DFT results

crystal & functional & remark & result \\
\hline
CoGa3(111) [P42/mnm] on a BN(0001) [P63/mmc] substrate & r²SCAN+rVV10 & this method failed a lab check: work of separation & work of separation 0.351 J/m² \\
CdCl2(0001) [R-3m] on a Ge4As2Te7(0001) [R-3m] substrate & r²SCAN+rVV10 & - & work of separation 0.200 J/m²; shortest distance across 3.64 Å; interface dipole -0.0445 eV \\
Pm-3m YPt3(111) on Fm-3m MgO(100), fit 2 & r²SCAN+rVV10 & this method failed a lab check: work of separation & work of separation 1.11 J/m² \\
Fm-3m CaS(100) on P-4m2 Ga2AsP(100) [zincblende (110)], fit 2 & r²SCAN+rVV10 & - & work of separation 0.360 J/m²; shortest distance across 2.49 Å; interface dipole -1.15 eV \\